First-principles data

MACE-MPA-0 (machine-learned potential) predicts that hexagonal ZnHf4C2S (P-6m2) has a bulk modulus of 130 GPa.
PET-OMAD-S (machine-learned potential) predicts that tetragonal titanium niobium nitride Ti3NbN4 (I4/mmm) has an elastic constant C44 of 112.3 GPa, a Poisson's ratio (Hill average) of 0.264, a longitudinal speed of sound in a polycrystal of 8.687 km/s, a transverse speed of sound in a polycrystal of 4.917 km/s and an elastic Debye temperature of 765.8 K.
PBEsol predicts that TiMo2RuN4 (P-3m1) (remark: without LO-TO splitting) has a top optical phonon of 577 cm⁻¹.
N12 predicts that hexagonal thorium thallium indium fluoride ThTlInF6 (P-6) (under biaxial strain of +3% in the (0001) plane) has a mean electronic relative permittivity of 3.154 and a long-wavelength refractive index (mean over directions) of 1.776.